Simulation summary

zinc-blende ZnS (F-43m), (110) surface, 9.5 Å film; PBEsol+D3 (remark: doubtful: it includes the strain energy of another functional's geometry); surface energy 0.8 J/m2
HfSn2SiO8 (C2); DFT-PBE; density 3.579 g/cm³; mean distance to the nearest neighbour 1.817 Å; lattice constant a 7.966 Å; lattice constant b 8.245 Å; lattice constant c 8.081 Å; β of the conventional cell 90.35 °
AlGa2N3 (Imm2), (010) surface, 4.8 Å thick film; revPBE (remark: doubtful: it includes the strain energy of another functional's geometry); surface energy 1.8 J/m2
RuCuBaAs2 (I-4m2); DFT-PBE; lattice constant a 4.142 Å; lattice constant c 12.68 Å